With DFT-HSE06, we obtain for ordered Rb₀.₅Na₀.₅BF₄ [No. 155] a calculated energy gap of 9.96 eV. Calculations on Tl2HgGeS4 [I-42m] with r2SCAN+rVV10 yield a cell volume per atom of 24.6 Å³ per atom. With the learned potential PET-MAD, at its own relaxed structure and not DFT's, we obtain for Pa3CuSb5 [P63/mcm] an equilibrium volume predicted by a machine-learned interatomic potential of 24.52 Å³ per atom, a MLFF-predicted E_form after MLFF relaxation of -0.595 eV/atom and a formation energy with respect to competing phases, with relaxations and energies from the same ML interatomic potential of 74 meV atom⁻¹. Calculations on Gd₂LuPt₂ [No. 148] with DFT-r2SCAN yield a cell volume per atom of 24.2 Å³ per atom. Calculations on Mg₂MoO₆V [No. 146] with DFT-r2SCAN yield a cell volume per atom of 10.4 Å³ per atom. Calculations on Tl3MnFeSe4 [C2] with DFT-r2SCAN yield a calculated energy gap of 1.05 eV. With DFT-PBE, we obtain for B₂CaCo₂ [No. 70] a heat of formation of -0.36 eV/atom. Calculations on AlNbNi [No. 63] with DFT-r2SCAN yield a density ρ of 7.04 g/cc, a decomposition energy ΔE_d (compound minus competing phases) of -9 meV atom⁻¹, a cohesive energy per atom of 5.39 eV/atom and a DOS at E_F of 0.66 per eV per atom. With DFT-r2SCAN, we obtain for BeK₆Si₈ [No. 205] a density ρ of 1.61 g/cc, a decomposition energy ΔE_d (compound minus competing phases) of 58 meV atom⁻¹ and a cohesive energy per atom of 3.14 eV/atom. With DFT-r2SCAN, we obtain for Nb₃P₈Ti [No. 6] a heat of formation of -0.75 eV/atom. Calculations on N₅ScTi₂Zr [No. 8] with DFT-PBEsol yield a cell volume per atom of 11.4 Å³ per atom. Calculations on CsSrBi [Pnma] with DFT-r2SCAN yield a heat of formation of -0.89 eV/atom.